Computed values

gas-phase reaction SnMeF3 → SnF3 + Me; PBE0-D3(BJ); bond dissociation enthalpy at 298 K: 291.3 kJ/mol; reaction entropy at 298 K and 1 bar: 152 J/(mol K)